Formula & Case & Method & Remark & Result \\
\hline
S at the Σ13 (510)[001] symmetric tilt grain boundary in bcc Mo & interstitial, 1.32 solute atoms per nm² & r2SCAN + Landauer transport & this method missed its lab check on pure metals' clean boundaries; may not be converged & solute-induced increase in specific grain boundary resistance 0.069 fΩ m²; specific resistance (resistance × area) 0.657 fΩ m²; average electron reflection coefficient 44.8 %; specific Landauer conductance (per unit area) 0.6812 ×10¹⁵ S/m² \\
asymmetric Σ75 grain boundary (3 -4 0)/(2 -11 10) (52.2°) of Cu (fcc) with C at the interface & lowest arrangement found, 8.34 solute atoms per nm² & r2SCAN + Landauer transport & this method missed its lab check on pure metals' clean boundaries; the solute changed the boundary's structure; a lower structure may exist & solute-induced increase in specific grain boundary resistance 0.38 fΩ m²; specific resistance (resistance × area) 0.576 fΩ m²; average electron reflection coefficient 40.2 %; specific Landauer conductance (per unit area) 0.6981 ×10¹⁵ S/m² \\
Zn substituting for Al at the Σ5 (310)[001] symmetric tilt grain boundary in CsCl-type NiAl & 1.29 solute atoms per nm² & PBEsol + Landauer transport & the same calculation in r2SCAN missed its lab check on pure metals' clean boundaries; may not be converged & solute-induced increase in specific grain boundary resistance -0.017 fΩ m²; specific resistance (resistance × area) 0.539 fΩ m²; average electron reflection coefficient 35.2 %; specific Landauer conductance (per unit area) 0.6526 ×10¹⁵ S/m² \\
CsCl-type RuAl bicrystal with Ru-for-Al substitution at its Σ5 (310)[001] symmetric tilt boundary & 3.55 solute atoms per nm² & LAK + Landauer transport & the same calculation in r2SCAN missed its lab check on pure metals' clean boundaries; may not be converged & solute-induced increase in specific grain boundary resistance 0.15 fΩ m²; specific resistance (resistance × area) 2.72 fΩ m²; average electron reflection coefficient 78.0 %; specific Landauer conductance (per unit area) 0.2864 ×10¹⁵ S/m² \\
Co at the Σ11 (113) symmetric tilt boundary about [1-10] in fcc Ir & substituting for Ir, 1.17 solute atoms per nm² & LDA + Landauer transport & the same calculation in r2SCAN missed its lab check on pure metals' clean boundaries; what a magnetic solute adds depends strongly on the functional; may not be converged & solute-induced increase in specific grain boundary resistance 0.022 fΩ m²; specific resistance (resistance × area) 0.298 fΩ m²; average electron reflection coefficient 38.1 %; specific Landauer conductance (per unit area) 1.276 ×10¹⁵ S/m² \\
carbon-containing 52.2° asymmetric Σ75 boundary with GB planes (3 -4 0) and (2 -11 10) in bcc tungsten & lowest arrangement found, 2.66 solute atoms per nm² & PBEsol + Landauer transport & the same calculation in r2SCAN missed its lab check on pure metals' clean boundaries & solute-induced increase in specific grain boundary resistance 0.073 fΩ m²; specific resistance (resistance × area) 1.55 fΩ m²; ⟨R⟩ for electrons impinging from the (3 -4 0) grain 57.8 %; ⟨R⟩ for electrons impinging from the (2 -11 10) grain 58.3 %; specific Landauer conductance (per unit area) 0.3747 ×10¹⁵ S/m² \\
interstitial C at the asymmetric 22° grain boundary (10 -9 -1 7)/(5 -11 6 7) in hcp Ru & site ranked 2 of 101 from the most stable by a learned potential, 0.84 solute atoms per nm² & r2SCAN + Landauer transport & this method missed its lab check on pure metals' clean boundaries; the solute changed the boundary's structure; may not be converged & solute-induced increase in specific grain boundary resistance -0.020 fΩ m²; specific resistance (resistance × area) 0.643 fΩ m²; ⟨R⟩ for electrons impinging from the (10 -9 -1 7) grain 49.9 %; ⟨R⟩ for electrons impinging from the (5 -11 6 7) grain 51.1 %; specific Landauer conductance (per unit area) 0.7863 ×10¹⁵ S/m² \\
fluorite CoSi2 Σ11 (113)[1-10] symmetric tilt boundary with P replacing Co & 1.07 solute atoms per nm² & r2SCAN + Landauer transport & this method missed its lab check on pure metals' clean boundaries; may not be converged & solute-induced increase in specific grain boundary resistance -0.060 fΩ m²; specific resistance (resistance × area) 1.93 fΩ m²; average electron reflection coefficient 60.7 %; specific Landauer conductance (per unit area) 0.3149 ×10¹⁵ S/m² \\
Co substituting for Si at the (110) twin boundary in MnP-type NiSi & 1.47 solute atoms per nm² & r2SCAN + Landauer transport & this method missed its lab check on pure metals' clean boundaries; the functionals differ widely on the added resistance; what a magnetic solute adds depends strongly on the functional; may not be converged & solute-induced increase in specific grain boundary resistance 0.13 fΩ m²; specific resistance (resistance × area) 1.30 fΩ m²; average electron reflection coefficient 44.0 %; specific Landauer conductance (per unit area) 0.3392 ×10¹⁵ S/m² \\
interstitial O at the Σ11 (113)[1-10] symmetric tilt grain boundary in L12 Al3Sc & 0.9 solute atoms per nm² & r2SCAN + Landauer transport & this method missed its lab check on pure metals' clean boundaries; may not be converged & solute-induced increase in specific grain boundary resistance 0 fΩ m²; specific resistance (resistance × area) 1.73 fΩ m²; average electron reflection coefficient 49.8 %; specific Landauer conductance (per unit area) 0.2872 ×10¹⁵ S/m² \\